Task: estimate the DFT-HSE06 result for interstitial Ni (Ni<sub>i</sub>) in diamond (carbon).
Answer: r<sub>min</sub>(Ni–C), charge state q = +1 1.64 Å and r<sub>min</sub>(Ni–C), charge state q = 0 1.72 Å